DFT results

r²SCAN+rVV10 on rev-vdW-DF2 geometries predicts that an ordered monolayer of the alkyne C12H5F17 (R-C≡CH → RCC* + ½ H2, R = 1H,1H,2H,2H-perfluorodecyl) on adsorbate-free Ir(111) surface (remark: not checked against measurements; a thicker slab probably binds a little more strongly; a small difference, which magnifies errors) has a reaction energy per added molecule (on going from 2.24 to 2.62 per nm², negative if favourable) of -3.4 eV and a reaction energy per added molecule (on going from 2.62 to 3.14 per nm², negative if favourable) of -2.9 eV. PBEsol (partly with r²SCAN force constants) + T-matrix and Boltzmann transport gives a tin atom occupying an arsenic lattice site in zinc-blende indium(III) arsenide (charge +1, 2 unpaired electrons, no free-carrier scattering, 1e20 defects/cm³) (remark: the same calculation in r2SCAN missed its lab check on dopants that give free carriers; leaves out scattering by the defect's spin or reorientation; rough, as its electronic state depends on the k-points; the host's gap nearly or wholly closes in this functional) a mean phonon-defect scattering rate from the mass change alone (0.5 THz) of 0.012 ns⁻¹, a mean phonon-defect scattering rate from the mass change alone (1 THz) of 0.44 ns⁻¹, a mean phonon-defect scattering rate from the mass change alone (1.5 THz) of 4.3 ns⁻¹ and a mean phonon-defect scattering rate from the mass change alone (2 THz) of 2.2 ns⁻¹. HSE06+D3(BJ)//r²SCAN+rVV10 predicts that Nb_6 on clean β-Si3N4(0001) (lowest form found, unreacted with the surface) (remark: the same calculation in r2SCAN+rVV10 missed its lab check; an atom lies within the surface; rests on an intact structure that is metastable against reacting with the surface; the surface is metastable, as it has a lower form) has a binding energy per atom against isolated adatoms (positive if bound) of -0.42 eV. HISS gives Mg on Ti's site in tetragonal SrTiO3 in I4/mcm (net spin 0 μB at charge 0 and 1 μB at charge -1, in a metastable form at charge -1) (remark: one charge is never the lowest (negative U); depends on the cell's size; may include a distortion of the host itself) a mass-weighted displacement ΔQ between the charge states (0/-1) of 5.97 amu^½ Å and a largest displacement of an atom between the charge states (0/-1) of 1.18 Å.